[scalar-relativistic PBE0] free pair of neutral vanadium and zinc atoms, lowest electronic state found, relative to the separated-atom limit (remark: not checked against measurements): interatomic potential at 1.2 Å = 36.34 eV, interatomic potential at 1.3 Å = 24.07 eV, interatomic potential at 1.4 Å = 16.21 eV, interatomic potential at 1.5 Å = 11.01 eV, interatomic potential at 1.6 Å = 7.495 eV, interatomic potential at 1.8 Å = 3.409 eV
[scalar-relativistic r2SCAN] free pair of neutral magnesium and antimony atoms, lowest electronic state found, relative to the separated-atom limit (remark: not checked against measurements): interatomic potential at 1.2 Å = 46.31 eV, interatomic potential at 1.3 Å = 31.99 eV, interatomic potential at 1.4 Å = 22.55 eV, interatomic potential at 1.5 Å = 16.11 eV, interatomic potential at 1.6 Å = 11.35 eV, interatomic potential at 1.8 Å = 5.259 eV
[scalar-relativistic ωB97M-V] an isolated pair of neutral F and Se atoms, lowest electronic state found, relative to the separate atoms (remark: not checked against measurements): interatomic potential at 0.15 Å = 10197.1 eV, interatomic potential at 0.2 Å = 5878.7 eV, interatomic potential at 0.25 Å = 3777.1 eV, interatomic potential at 0.3 Å = 2491.1 eV, interatomic potential at 0.35 Å = 1689.3 eV, interatomic potential at 0.4 Å = 1180.8 eV
[scalar-relativistic ωB97M-V] an isolated pair of neutral C and Sb atoms, lowest electronic state found, relative to the separate atoms (remark: not checked against measurements; the basis may hold a barely bound electron too tightly): interatomic potential at 0.15 Å = 10050.6 eV
[scalar-relativistic PBE0] free pair of neutral manganese and tin atoms, lowest electronic state found, relative to the separated-atom limit (remark: not checked against measurements): interatomic potential at 0.7 Å = 610.0 eV, interatomic potential at 0.8 Å = 374.2 eV, interatomic potential at 0.9 Å = 242.0 eV, interatomic potential at 1 Å = 159.3 eV, interatomic potential at 1.1 Å = 105.4 eV, interatomic potential at 1.2 Å = 69.66 eV
[scalar-relativistic LDA] free pair of neutral ruthenium and xenon atoms, lowest electronic state found, relative to the separated-atom limit (remark: not checked against measurements): interatomic potential at 0.35 Å = 8897.1 eV, interatomic potential at 0.4 Å = 6142.1 eV, interatomic potential at 0.45 Å = 4437.3 eV, interatomic potential at 0.5 Å = 3298.2 eV, interatomic potential at 0.6 Å = 1877.8 eV, interatomic potential at 0.7 Å = 1083.9 eV
[scalar-relativistic ωB97M-V] an isolated pair of neutral Na and Sr atoms, lowest electronic state found, relative to the separate atoms (remark: not checked against measurements): interatomic potential at 3 Å = 0.235 eV, interatomic potential at 3.25 Å = 0.001 eV, interatomic potential at 3.5 Å = -0.104 eV
[scalar-relativistic ωB97M-V] free pair of neutral phosphorus and gold atoms, lowest electronic state found, relative to the separated-atom limit (remark: not checked against measurements): interatomic potential at 0.6 Å = 935.9 eV, interatomic potential at 0.7 Å = 557.1 eV, interatomic potential at 0.8 Å = 343.4 eV, interatomic potential at 0.9 Å = 211.6 eV, interatomic potential at 1 Å = 130.5 eV, interatomic potential at 1.1 Å = 80.63 eV
[scalar-relativistic PBE0] free pair of neutral molybdenum and tin atoms, lowest electronic state found, relative to the separated-atom limit (remark: not checked against measurements): interatomic potential at 0.8 Å = 595.3 eV, interatomic potential at 0.9 Å = 367.1 eV, interatomic potential at 1 Å = 236.4 eV, interatomic potential at 1.1 Å = 156.5 eV, interatomic potential at 1.2 Å = 104.7 eV, interatomic potential at 1.3 Å = 70.49 eV
[scalar-relativistic r2SCAN] free pair of neutral carbon and lutetium atoms, lowest electronic state found, relative to the separated-atom limit (remark: not checked against measurements): interatomic potential at 1.1 Å = 21.89 eV, interatomic potential at 1.2 Å = 12.03 eV, interatomic potential at 1.3 Å = 5.929 eV, interatomic potential at 1.4 Å = 2.130 eV, interatomic potential at 1.5 Å = -0.272 eV, interatomic potential at 1.6 Å = -1.748 eV
[scalar-relativistic ωB97M-V] an isolated pair of neutral As and Cd atoms, lowest electronic state found, relative to the separate atoms (remark: not checked against measurements): interatomic potential at 2.2 Å = 0.701 eV, interatomic potential at 2.4 Å = 0.077 eV, interatomic potential at 2.6 Å = -0.171 eV
[scalar-relativistic PBE0] free pair of neutral arsenic and palladium atoms, lowest electronic state found, relative to the separated-atom limit (remark: not checked against measurements): interatomic potential at 1.3 Å = 38.71 eV, interatomic potential at 1.4 Å = 23.26 eV, interatomic potential at 1.5 Å = 13.53 eV, interatomic potential at 1.6 Å = 7.379 eV, interatomic potential at 1.8 Å = 1.071 eV, interatomic potential at 2 Å = -1.240 eV
[scalar-relativistic MP2] free pair of neutral helium and xenon atoms, lowest electronic state found, relative to the separated-atom limit (remark: the same calculation in r2SCAN missed its lab check on noble gases' repulsion below 80 eV): interatomic potential at 0.45 Å = 361.2 eV, interatomic potential at 0.5 Å = 278.7 eV, interatomic potential at 0.6 Å = 171.3 eV, interatomic potential at 0.7 Å = 108.0 eV, interatomic potential at 0.8 Å = 69.98 eV, interatomic potential at 0.9 Å = 47.10 eV
[scalar-relativistic LDA] free pair of neutral carbon and lanthanum atoms, lowest electronic state found, relative to the separated-atom limit (remark: not checked against measurements): interatomic potential at 1 Å = 52.64 eV, interatomic potential at 1.1 Å = 29.84 eV, interatomic potential at 1.2 Å = 15.28 eV, interatomic potential at 1.3 Å = 6.197 eV, interatomic potential at 1.4 Å = 0.654 eV, interatomic potential at 1.5 Å = -2.692 eV
[scalar-relativistic ωB97M-V] free pair of neutral beryllium and rubidium atoms, lowest electronic state found, relative to the separated-atom limit (remark: not checked against measurements): interatomic potential at 2.4 Å = 1.123 eV, interatomic potential at 2.6 Å = 0.716 eV, interatomic potential at 2.8 Å = 0.338 eV, interatomic potential at 3 Å = 0.115 eV
[scalar-relativistic MP2] homonuclear pair of neutral manganese atoms in isolation, lowest electronic state found, relative to the separated-atom limit (remark: not checked against measurements; less sure, as one determinant describes the pair poorly): interatomic potential at 1.8 Å = 3.006 eV, interatomic potential at 2 Å = 2.707 eV, interatomic potential at 2.4 Å = 1.365 eV
[scalar-relativistic MP2] an isolated pair of neutral Mn and Nb atoms, lowest electronic state found, relative to the separate atoms (remark: not checked against measurements; far from CCSD(T), as second order isn't enough): interatomic potential at 1.8 Å = 0.794 eV
[scalar-relativistic LDA] free pair of neutral boron and lutetium atoms, lowest electronic state found, relative to the separated-atom limit (remark: not checked against measurements): interatomic potential at 0.45 Å = 757.8 eV, interatomic potential at 0.5 Å = 549.4 eV, interatomic potential at 0.6 Å = 306.5 eV, interatomic potential at 0.7 Å = 179.2 eV, interatomic potential at 0.8 Å = 105.8 eV, interatomic potential at 0.9 Å = 62.20 eV
[scalar-relativistic MP2] free pair of neutral zinc and niobium atoms, lowest electronic state found, relative to the separated-atom limit (remark: not checked against measurements): interatomic potential at 1.8 Å = 4.672 eV, interatomic potential at 2 Å = 1.775 eV, interatomic potential at 2.2 Å = 0.435 eV, interatomic potential at 2.4 Å = -0.236 eV, interatomic potential at 2.6 Å = -0.451 eV
[scalar-relativistic LDA] free pair of neutral cobalt and iridium atoms, lowest electronic state found, relative to the separated-atom limit (remark: not checked against measurements; lacks spin-orbit coupling, which matters here): interatomic potential at 1.6 Å = 0.479 eV, interatomic potential at 1.8 Å = -4.125 eV, interatomic potential at 2 Å = -5.320 eV
[scalar-relativistic ωB97M-V] an isolated pair of neutral S and Ga atoms, lowest electronic state found, relative to the separate atoms (remark: not checked against measurements): interatomic potential at 1.1 Å = 45.81 eV, interatomic potential at 1.2 Å = 28.86 eV, interatomic potential at 1.3 Å = 17.26 eV, interatomic potential at 1.4 Å = 9.378 eV, interatomic potential at 1.5 Å = 4.124 eV, interatomic potential at 1.6 Å = 0.723 eV
[scalar-relativistic CCSD(T)] an isolated pair of neutral Mo and Ir atoms, lowest electronic state found, relative to the separate atoms (remark: not checked against measurements): interatomic potential at 0.4 Å = 7412.0 eV, interatomic potential at 0.45 Å = 5163.8 eV, interatomic potential at 0.5 Å = 3648.5 eV, interatomic potential at 0.6 Å = 1963.5 eV, interatomic potential at 0.7 Å = 1130.7 eV, interatomic potential at 0.8 Å = 663.4 eV
[scalar-relativistic Hartree-Fock] an isolated pair of neutral Kr and Zr atoms, lowest electronic state found, relative to the separate atoms (remark: not checked against measurements): interatomic potential at 1.3 Å = 66.88 eV, interatomic potential at 1.4 Å = 46.90 eV, interatomic potential at 1.5 Å = 33.26 eV, interatomic potential at 1.6 Å = 23.79 eV, interatomic potential at 1.8 Å = 12.22 eV, interatomic potential at 2 Å = 6.323 eV
[scalar-relativistic r2SCAN] free pair of neutral oxygen and lanthanum atoms, lowest electronic state found, relative to the separated-atom limit (remark: not checked against measurements; the basis may hold a barely bound electron too tightly): interatomic potential at 0.35 Å = 2288.3 eV